Cs$_{4}$Ti$_{3}$S$_{14}$ (C2/c, No. 15) by HSE06 hybrid DFT -> calculated energy gap 2.3 eV
Rb3Tl(SeO4)2 (P-3m1) by HSE06 hybrid DFT -> calculated energy gap 4.8 eV
(NH4)2Mn(H2P2O7)2·2H2O (P-1) by r²SCAN+U+rVV10 -> calculated energy gap 4.0 eV
Eu$_{2}$V$_{2}$O$_{7}$ (C2/m, No. 12) by r2SCAN meta-GGA -> calculated energy gap 0.0 eV
SrCaMn$_{2}$O$_{6}$ (I$\bar{4}$2m, No. 121) by HSE06 hybrid DFT -> calculated energy gap 2.1 eV
Cu$_{2}$ReCl$_{6}$ (R$\bar{3}$, No. 148) by r²SCAN+rVV10 -> calculated energy gap 1.0 eV
Li$_{2}$Cr$_{2}$O$_{7}$·2H$_{2}$O (C2/c, No. 15) by HSE06 hybrid DFT -> calculated energy gap 4.1 eV
Y$_{3}$Zn$_{9}$Ge$_{2}$ (Immm, No. 71) by r2SCAN meta-GGA -> calculated energy gap 0.0 eV
PrScTeO$_{6}$ (P$\bar{3}$1c, No. 163) by HSE06 hybrid DFT (remark: 4f levels left out) -> calculated energy gap 5.3 eV
CaBiMgO$_{4}$ (Imma, No. 74) by HSE06 hybrid DFT -> calculated energy gap 0.0 eV
Tb$_{3}$SbO$_{7}$ (Cmcm, No. 63) by HSE06 hybrid DFT (remark: 4f levels left out) -> calculated energy gap 4.7 eV
Mg$_{2}$Rh$_{3}$Sn (Cmmm, No. 65) by r2SCAN meta-GGA -> calculated energy gap 0.0 eV
RbTl$_{2}$TaF$_{8}$ (P2/m, No. 10) by HSE06 hybrid DFT -> calculated energy gap 4.2 eV
Eu$_{3}$CmV$_{4}$O$_{16}$ (C222, No. 21) by HSE06 hybrid DFT -> calculated energy gap 3.1 eV
CsLiY$_{2}$S$_{4}$ (Cmcm, No. 63) by HSE06 hybrid DFT -> calculated energy gap 2.9 eV
Ba$_{2}$LuRhO$_{6}$ (Fm$\bar{3}$m, No. 225) by HSE06 hybrid DFT -> calculated energy gap 1.0 eV
Y2MgNi9 (R3m) by r2SCAN meta-GGA -> calculated energy gap 0.0 eV
MoFe$_{3}$Ir$_{12}$ (P4/mmm, No. 123) by HSE06 hybrid DFT -> calculated energy gap 0.0 eV
CuPtWO$_{6}$ (Pc, No. 7) by r2SCAN meta-GGA -> calculated energy gap 0.6 eV
Sr$_{4}$NpN$_{5}$ (I4, No. 79) by HSE06 hybrid DFT -> calculated energy gap 2.3 eV
Sr3Fe2ZrO9 (P-3m1) by HSE06 hybrid DFT -> calculated energy gap 0.0 eV
K2AgMnBr5 (Cmc21) by HSE06 hybrid DFT -> calculated energy gap 4.0 eV
AgCuCr$_{2}$O$_{4}$ (P$\bar{6}$m2, No. 187) by HSE06 hybrid DFT -> calculated energy gap 2.7 eV
Am(CO$_{3}$)F (P$\bar{6}$2m, No. 189) by HSE06 hybrid DFT -> calculated energy gap 3.4 eV